Q: What does r2SCAN+D3(BJ)-ATM give for Ba3AlO4F (I4/mcm)?
A: The hole mass (harmonic mean over directions) is 1.903 m_e.

Q: What does HISS give for tetragonal CuO2Rb5Te (P4/mmm) (remark: doubtful)?
A: The hole mass (harmonic mean over directions) is 2.432 m_e.

Q: What does PBEsol give for trigonal LiSTl (P3m1)?
A: The hole mass (harmonic mean over directions) is 0.379 m_e, the shear modulus (Hill average) is 7.70 GPa, the Young's modulus (Hill average) is 20.22 GPa, the elastic constant C11 is 43.10 GPa and the elastic constant C12 is 17.84 GPa.

Task: estimate the MS0 result for tetragonal Na2SiTe4Zn (I-4).
Answer: hole mass (harmonic mean over directions) 0.484 m_e

Task: estimate the PBEsol result for rhombohedral AlO3Sc (R-3c).
Answer: hole mass (harmonic mean over directions) 0.924 m_e

Task: estimate the r2SCAN result for monoclinic ZnC4H4Se2S2 (C2) (remark: doubtful).
Answer: hole mass (harmonic mean over directions) 3.757 m_e

Task: estimate the LDA result for trigonal ordered Ga0.5Al0.5N (P3m1).
Answer: hole mass (harmonic mean over directions) 0.708 m_e

Task: estimate the r2SCAN result for tetragonal ordered Mg0.25Cd0.25Zn0.5S (P-42m).
Answer: hole mass (harmonic mean over directions) 0.479 m_e

Task: estimate the PBEsol result for orthorhombic I5InNa4 (Immm).
Answer: hole mass (harmonic mean over directions) 0.467 m_e, shear modulus (Hill average) 8.11 GPa, Young's modulus (Hill average) 21.00 GPa, Poisson's ratio (Hill average) 0.294 and longitudinal speed of sound in a polycrystal 2.621 km/s

Q: What does r2SCAN give for Al5PAs3Sb (Imm2) (remark: doubtful)?
A: The hole mass (harmonic mean over directions) is 0.298 m_e.

Task: estimate the r2SCAN+rVV10 result for monoclinic As3BGaIn (Cm).
Answer: hole mass (harmonic mean over directions) 0.105 m_e

Task: estimate the r2SCAN+D4 result for Rb4HCl2Br (P2/m) (remark: doubtful).
Answer: hole mass (harmonic mean over directions) 5.180 m_e

Task: estimate the TM result for CsKLiInCl6 (P3m1).
Answer: hole mass (harmonic mean over directions) 1.634 m_e

Task: estimate the r2SCAN result for NaCa2PO (P4/mmm).
Answer: hole mass (harmonic mean over directions) 0.279 m_e

Q: What does PBEsol give for tetragonal ClLi2RbSe (I4mm)?
A: The hole mass (harmonic mean over directions) is 1.498 m_e, the shear modulus (Hill average) is 6.86 GPa, the Young's modulus (Hill average) is 18.17 GPa, the elastic constant C11 is 46.19 GPa and the elastic constant C12 is 3.23 GPa.

Q: What does r2SCAN+rVV10 give for monoclinic CaLiS3Sc (C2/m)?
A: The hole mass (harmonic mean over directions) is 0.634 m_e.

Task: estimate the r2SCAN+D3(BJ) result for tetragonal AlGaSrTe4 (P4/nbm).
Answer: hole mass (harmonic mean over directions) 0.287 m_e

Task: estimate the r2SCAN+rVV10 result for trigonal ordered AlAs0.5Sb0.5 (P3m1).
Answer: hole mass (harmonic mean over directions) 0.263 m_e

Task: estimate the LDA result for NaN3 (I4/mcm).
Answer: hole mass (harmonic mean over directions) 1.487 m_e, shear modulus (Hill average) 24.31 GPa, Young's modulus (Hill average) 61.27 GPa, elastic constant C11 91.16 GPa and elastic constant C12 48.54 GPa

Task: estimate the SCAN result for Ca2MgH6 (P-3m1).
Answer: hole mass (harmonic mean over directions) 0.420 m_e

Q: What does optB88-vdW give for orthorhombic ordered Cs0.5Rb0.5S (Pmc21)?
A: The hole mass (harmonic mean over directions) is 1.007 m_e.

Task: estimate the PBEsol result for CsLiHgSe2 (I-4m2).
Answer: hole mass (harmonic mean over directions) 0.339 m_e, shear modulus (Hill average) 14.57 GPa, Young's modulus (Hill average) 36.53 GPa, elastic constant C11 55.06 GPa and elastic constant C12 9.82 GPa

Q: What does PBEsol give for triclinic Br3CdCl3PRb (P1) (remark: doubtful)?
A: The hole mass (harmonic mean over directions) is 4.511 m_e.

Q: What does r2SCAN give for rhombohedral C4CuGaNP3 (R3m)?
A: The hole mass (harmonic mean over directions) is 1.936 m_e and the highest zone-centre vibration of the computed cell is 2277 cm⁻¹.

Task: estimate the PBEsol result for trigonal Al4AsGa2Sb5 (P3m1) (remark: doubtful: the gap is so narrow that the bands may be inverted).
Answer: hole mass (harmonic mean over directions) 0.095 m_e

Task: estimate the PBEsol result for tetragonal ordered CdS0.4Se0.2Te0.4 (I-4m2).
Answer: hole mass (harmonic mean over directions) 0.155 m_e, shear modulus (Hill average) 15.26 GPa, Young's modulus (Hill average) 41.57 GPa, elastic constant C11 77.67 GPa and elastic constant C12 31.44 GPa

Q: What does LDA give for tetragonal InLiO2 (I-42d)?
A: The hole mass (harmonic mean over directions) is 0.822 m_e.

Task: estimate the PBEsol result for orthorhombic GaO4V (Cmcm).
Answer: hole mass (harmonic mean over directions) 1.757 m_e, shear modulus (Hill average) 58.71 GPa, Young's modulus (Hill average) 148.1 GPa, Poisson's ratio (Hill average) 0.262, longitudinal speed of sound in a polycrystal 6.396 km/s and transverse speed of sound in a polycrystal 3.634 km/s

Task: estimate the N12 result for tetragonal ordered NaBa0.5Sr0.5As (P-4m2).
Answer: hole mass (harmonic mean over directions) 1.134 m_e, shear modulus (Hill average) 12.57 GPa, Young's modulus (Hill average) 32.84 GPa, elastic constant C11 44.90 GPa and elastic constant C12 24.11 GPa

Task: estimate the TASK result for AuGaS2 (I-42d).
Answer: hole mass (harmonic mean over directions) 0.425 m_e

Q: What does MS0 give for monoclinic Be3MgO4 (Cm) (remark: doubtful)?
A: The hole mass (harmonic mean over directions) is 1.671 m_e.

Task: estimate the PBEsol result for MgHg3S3Te (Pmn21) (remark: doubtful: the gap is so narrow that the bands may be inverted).
Answer: hole mass (harmonic mean over directions) 0.116 m_e